Formula; Symmetry; Method; Result
PtGaF6; P-1; r2SCAN meta-GGA; "average Bader volume of Pt 14.5 Å3; average Bader volume of Ga 6.5 Å3; average Bader volume of F 12.9 Å3"
Sc3S2; R-3m; r2SCAN meta-GGA; "average Bader volume of Sc 16.3 Å3; average Bader volume of S 24.4 Å3"
FeV2O6; C2/c; r²SCAN+U; "average Bader volume of Fe 9.4 Å3; average Bader volume of V 7.5 Å3; average Bader volume of O 16.0 Å3"
CrPaSe4; C2/c; r2SCAN meta-GGA; "average Bader volume of Cr 11.1 Å3; average Bader volume of Pa 19.8 Å3; average Bader volume of Se 27.4 Å3"